First-principles data

Calculations on wurtzite GaN containing 33.3 at.% scandium relative to total cations ((0001) growth plane, -3% biaxial strain, disorder represented by a single quasi-random Ga32Sc16N48 supercell) with r2SCAN (remark: not checked against measurements) yield a unit-cell parameter a of 3.205 angstrom and a unit-cell edge c of 5.357 angstrom.
With HSE06, we obtain for wurtzite ZnO (stress-free) a unit-cell parameter a of 3.249 angstrom and a unit-cell edge c of 5.221 angstrom.